Simulation summary

Task: estimate the r²SCAN+rVV10 result for a free-standing (001) film of 6 cation layers cut from tetragonal (P42/nmc) Hf0.5Zr0.5O2 (indexed on a 3.6 × 3.6 × 5.2 Å cell, Hf and Zr in alternate planes, at -3% biaxial strain, bare) (remark: not checked against measurements; the k-mesh can miss a band edge).
Answer: E_vac − E_CBM(bulk) averaged over both faces 3.23 eV

Q: What does HSE06 on r²SCAN+rVV10 geometries give for a freestanding (101)-oriented nonpolar Pbcn HfO2 thin film with a thickness of 7 cation layers (pristine surface, indexed using lattice parameters 4.9, 5.7 and 5.2 Å) (remark: not checked against measurements; the k-mesh can miss a band edge)?
A: The electron affinity (EA) from the bulk conduction band minimum, higher-vacuum-level face is 1.36 eV and the EA (bulk band edge, lower-vacuum-level surface) is 1.03 eV.

Q: What does r²SCAN+rVV10 give for an unsupported (101) nanosheet comprising 12 cationic layers of orthorhombic Pca21-ZrO2 (polar c axis, 37 Å² surface cell with 3 H2O adsorbed per face and 1 H⁺ moved from the P+ face to the P− face) (remark: not checked against measurements; sensitive to the arrangement of H; the k-mesh can miss a band edge)?
A: The electron affinity E_vac − E_C (bulk E_C, surface with positive bound polarization charge) is 1.14 eV and the electron affinity from the bulk CBM at the negative polar surface is 1.00 eV.